Simulation summary

r2SCAN on HSE06 geometries run on α-quartz SiO2 (P3_221, #154), complex of an interstitial fluorine atom and an interstitial fluorine atom (F_i–F_i), charge -1, spin 1/2, about C1 symmetry, nucleus: O with 2 Si at 1.61 to 1.62 Å, 2.61 Å from the atom with the most spin (remark: this charge is never the stable one; HSE06, which gave the structure, may spread the hole too far) finished: ¹⁷O quadrupole coupling constant = -5.21 MHz, N↑ − N↓ in the atom's Voronoi cell = 0.029 electrons